{"formula": "CoFe2Se4 (cobalt iron selenide)", "sg": "C2/m, no. 12", "case": "(0 1 0) facet, t_film = 3.5 Å", "xc": "GGA-PBEsol", "remark": "doubtful", "density of states within about 0.2 eV of the Fermi level [states/eV per atom]": 0.598, "spin polarisation near the Fermi level [%]": 20.27, "largest spin moment on one atom [μB]": 1.684}
{"formula": "Ba3SrNb2O9 (barium strontium niobium oxide)", "sg": "P-3m1, no. 164", "case": "tin-on-niobium substitution (Sn_Nb), 1 of 4 replaced", "xc": "GGA-PBEsol", "net spin moment of the cell [μB]": 0.922, "largest spin moment on one atom [μB]": 0.268}
{"formula": "Ti5TaSb2", "sg": "P-4m2", "case": "neutral Ti-on-Ta antisite, 32-atom cell, from the pure elements", "xc": "MACE-MPA-0 (machine-learned potential)", "formation energy [eV]": -0.22}
{"formula": "double perovskite Ba2MgTeO6", "case": "tantalum-on-tellurium substitution (Ta_Te), 1 of 4 replaced", "xc": "r2SCAN+D3(BJ)-ATM", "remark": "doubtful", "net spin moment of the cell [μB]": 0.329, "largest spin moment on one atom [μB]": 0.028}
{"formula": "ScMnF5", "sg": "C2/c", "case": "neutral F interstitial, 28-atom cell, from the pure elements", "xc": "optPBE-vdW", "remark": "doubtful: it includes the strain energy of another functional's geometry", "formation energy [eV]": -3.16}
{"formula": "intermetallic WNi3Pt3Cu5", "sg": "Cm, no. 8", "xc": "SevenNet-l3i5 (machine-learned potential)", "formation energy [eV per atom]": -0.13}
{"formula": "V2GaC MAX phase", "case": "selenium-on-carbon substitution (Se_C), 1 of 8 replaced", "xc": "r²SCAN", "lattice constant a [Å]": 2.977, "lattice constant c [Å]": 12.85, "mean distance from the doped site to its 6 nearest neighbours [Å]": 2.271, "change in volume per atom [%]": 4.641}
{"formula": "CaTi2O4-type MgAl2O4", "case": "vanadium-on-aluminum substitution, 1 of 12 replaced", "xc": "GGA-PBEsol", "net spin moment of the cell [μB]": 2, "largest spin moment on one atom [μB]": 1.514}
{"formula": "MgY2GeO6", "sg": "R-3, no. 148", "case": "(11-20) facet, t_film = 10.8 Å", "xc": "HISS", "ionization energy [eV]": 7.86}
{"formula": "intermetallic MgSc2Pt2", "sg": "P4/mbm, no. 127", "case": "(1 0 0) facet, t_film = 3.7 Å", "xc": "r²SCAN", "density of states within about 0.2 eV of the Fermi level [states/eV per atom]": 0.861}
{"formula": "PdF3 (palladium fluoride)", "sg": "P321, no. 150", "xc": "GGA-PBEsol", "density of states within about 0.4 eV of the Fermi level [states/eV per atom]": 0.435}
{"formula": "La2ZnN2", "sg": "I4/mmm", "case": "Ga substituting for Zn, 1 in 5", "xc": "LDA", "remark": "doubtful: it includes the strain energy of another functional's geometry", "substitution energy [eV]": -0.36}
{"formula": "intermetallic HfV2Ga4", "sg": "I4/mmm, no. 139", "xc": "GGA-PBEsol", "density of states within about 0.4 eV of the Fermi level [states/eV per atom]": 0.464}
{"formula": "HgAl2Te2Se2", "sg": "P1, no. 1", "xc": "r²SCAN", "remark": "doubtful", "hole mass (harmonic mean over directions) [m_e]": 0.888}
{"formula": "Mg6Ga2N (magnesium gallium nitride)", "sg": "Fm-3m, no. 225", "case": "(1 1 1) facet, t_film = 14.9 Å", "xc": "HSE06", "remark": "doubtful: it includes the strain energy of another functional's geometry", "surface energy [J/m²]": 0.72}
{"formula": "CaF2", "sg": "Fm-3m", "case": "(311) surface, 11.5 Å film", "expt.": "bulk CaF2 (Fm-3m): band gap 12.6 eV", "xc": "WC", "calculated band gap [eV]": 5.86}